{"formula": "the bcc W(110) / 3.5 C atoms per nm² / bcc W(110) junction", "case": "listed from the bottom up, close-packed rows parallel", "xc": "r2SCAN + Landauer transport", "remark": "this method missed its lab check on sharp joins of pure metals; an idealized interface", "area-normalized resistance [fΩ m²]": 0.597, "average reflection probability R [%]": 32.3, "ballistic Landauer conductance per unit area [×10¹⁵ S/m²]": 0.5417}
{"formula": "the Σ61 (954)[-111] symmetric tilt grain boundary in fcc Al", "xc": "r2SCAN + Landauer transport", "remark": "this method missed its lab check", "area-normalized resistance [fΩ m²]": 0.345, "average reflection probability R [%]": 32.8, "ballistic Landauer conductance per unit area [×10¹⁵ S/m²]": 0.9498}
{"formula": "Σ53 (6-41)[11-2] symmetric tilt grain boundary in CsCl-type IrAl", "xc": "r2SCAN + Landauer transport", "remark": "this method missed its lab check on pure metals' clean boundaries; may not be converged", "area-normalized resistance [fΩ m²]": 8.24, "average reflection probability R [%]": 71.9, "ballistic Landauer conductance per unit area [×10¹⁵ S/m²]": 0.08730}
{"formula": "interface between fcc Al(111) and MnP-type NiSi(010)", "case": "layers listed bottom to top, 4:1 commensurate supercell, up to 2.2% strain, close-packed directions misaligned by 14° between successive crystals", "xc": "r2SCAN + Landauer transport", "remark": "this method missed its lab check on sharp joins of pure metals; an idealized interface", "area-normalized resistance [fΩ m²]": 1.10, "mean electron reflectivity seen from the lower Al [%]": 69.1, "⟨R⟩ from the top NiSi side [%]": 23.4, "ballistic Landauer conductance per unit area [×10¹⁵ S/m²]": 0.4221}
{"formula": "CsCl-type NiAl(110) / about 5 Å of melt-quenched TaN / CsCl-type NiAl(110) junction", "case": "min. energy over 3 small samples, stack read from bottom to top, orientation relationship: close-packed rows parallel", "xc": "LAK + Landauer transport", "remark": "the same calculation in r2SCAN missed its lab check on sharp joins of pure metals; a learned potential made the glass; the film has reacted with the leads", "area-normalized resistance [fΩ m²]": 2.92, "average reflection probability R [%]": 74.9, "ballistic Landauer conductance per unit area [×10¹⁵ S/m²]": 0.2569}
{"formula": "Al-site Ru in the asymmetrical (1 -4 1)/(-11 -4 5) GB (Σ27, 35.4°) of RuAl with the CsCl structure", "case": "lowest-energy candidate structure, antisites per unit area: 3.53 nm⁻²", "xc": "PBEsol + Landauer transport", "remark": "the same calculation in r2SCAN missed its lab check on pure metals' clean boundaries; without spin, though a magnetic state lies lower", "area-normalized resistance [fΩ m²]": 1.67, "R̄ (incident from (1 -4 1) grain) [%]": 68.7, "R̄ (incident from (-11 -4 5) grain) [%]": 69.6, "ballistic Landauer conductance per unit area [×10¹⁵ S/m²]": 0.4131}
{"formula": "bcc-W(110)/Ta₃SiN₂/bcc-W(110) with a roughly 10 Å melt-quenched Ta₃SiN₂ layer", "case": "average of 3 small cells, bottom to top, close-packed directions parallel", "xc": "r2SCAN + Landauer transport", "remark": "this method missed its lab check on sharp joins of pure metals; a learned potential made the glass", "area-normalized resistance [fΩ m²]": 4.40}
{"formula": "hcp Ru(0001) / L12 Ni3Si(111) junction", "case": "layers listed bottom to top, 13:4 commensurate supercell, up to 0.2% strain, close-packed directions misaligned by 14° between successive crystals", "xc": "r2SCAN + Landauer transport", "remark": "this method missed its lab check on sharp joins of pure metals; an idealized interface; it has moments that may be an artifact", "area-normalized resistance [fΩ m²]": 3.51, "mean electron reflectivity seen from the lower Ru [%]": 88.9, "⟨R⟩ from the top Ni₃Si side [%]": 42.1, "ballistic Landauer conductance per unit area [×10¹⁵ S/m²]": 0.1867}